1. dried amorphous SiO2, with strained, exposed Si and 1.4 free OH per nm², Si atom (bonded to 3 C and N; one of 2 alike) of intact adsorbed SiMe3(NHSiMe3), coverage 0.69 per nm²: r2SCAN ΔSCF on r2SCAN+rVV10 geometries (remark: its lab check passed, but had no case like this; one small patch, and a learned potential made the glass; the surface is metastable, as it has a lower form) core-level Si 2p3/2 binding energy (from the vacuum level of the adsorbate-free surface, calibrated to one measured line) 107.14 eV, core-level Si 2p3/2 binding-energy shift (relative to the substrate's own line) -1.67 eV, initial-state part of the Si 2p3/2 shift (relative to the substrate's own line) -1.21 eV, final-state (screening) part of the Si 2p3/2 shift (relative to the substrate's own line) -0.46 eV
2. (NH2 + H)/Si(100)-(2×1) (one pair per dimer, all NH2 on one side of the row), Si atom (bonded to 2 H and 2 Cl, and to N of the surface) of intact adsorbed SiH2Cl2, coverage = 0.85/nm2: r2SCAN ΔSCF on r2SCAN+rVV10 geometries (remark: its lab check passed, but had no case like this; at best metastable, as a reacted form is lower) core-level Si 2p3/2 binding energy (from the vacuum level of the adsorbate-free surface, calibrated to one measured line) 106.01 eV, core-level Si 2p3/2 binding-energy shift (relative to the substrate's own line) 2.76 eV, initial-state part of the Si 2p3/2 shift (relative to the substrate's own line) 1.28 eV, final-state (screening) part of the Si 2p3/2 shift (relative to the substrate's own line) 1.48 eV
3. clean NiSi(010) (Pnma setting, b the shortest axis), surface Si atom (bonded to H, 4 Ni and Si; 0.1 Å above the adsorbate-free surface's top heavy atom) beside reacted HF (split into F (on Si) and H (on Si)), coverage = 0.89/nm2: r2SCAN ΔSCF on r2SCAN+rVV10 geometries (remark: its lab check passed, but had no case like this; the thin slab distorts; the surface is metastable, as it has a lower form; other products may be lower) core-level Si 2p3/2 binding energy (from the Fermi level, calibrated to one measured line) 99.09 eV, core-level Si 2p3/2 binding-energy shift (relative to the substrate's own line) -0.47 eV, initial-state part of the Si 2p3/2 shift (relative to the substrate's own line) -0.57 eV, final-state (screening) part of the Si 2p3/2 shift (relative to the substrate's own line) 0.10 eV
4. amorphous Si3N4 with 4.3 F and 4.3 NH per nm²: HSE06 ΔSCF on r2SCAN+rVV10 geometries (remark: its lab check passed, but had no case like this; one small patch, and a learned potential made the glass; the surface is metastable, as it has a lower form) core-level Si 2p3/2 binding energy (interior line, about 5 Å deep, from the vacuum level, calibrated to one measured line) 107.09 eV, core-level N 1s binding energy (interior line, about 5 Å deep, from the vacuum level, calibrated to one measured line) 402.91 eV